Computed values

Task: estimate the GGA-PBE result for ZrPb3C4 (#6) (under 3 GPa pressure).
Answer: volume 17.3 Å³/atom

Q: What does PBE0 give for TiPtS4 (P2/m)?
A: The theoretical smallest direct gap is 1.706 eV.

Q: What does GGA-PBE give for ScGaO3 (#12)?
A: The mean electron mass is 0.43 m_e.

Q: What does GGA-PBEsol give for Si8C3Ge5 (#8)?
A: The volume is 16.8 Å³/atom.

Q: What does WC give for Ru4Ge3C (#146) (under uniaxial strain of +1% in the [0001] direction) (remark: doubtful: the gap is so narrow that the bands may be crossed or inverted)?
A: The theoretical band gap is 0.06 eV.

Task: estimate the r²SCAN result for niobium indium carbide MAX phase.
Answer: density of states within about 0.2 eV of the Fermi level 0.434 states/eV per atom

Task: estimate the RPBE result for ordered Cd0.5Hg0.5Br2 (#12).
Answer: theoretical band gap 2.01 eV

Q: What does SevenNet-0 (machine-learned potential) give for Ru2Al9 (#14)?
A: The shear modulus (Hill average) is 12.67 GPa and the Young's modulus (Hill average) is 35.95 GPa.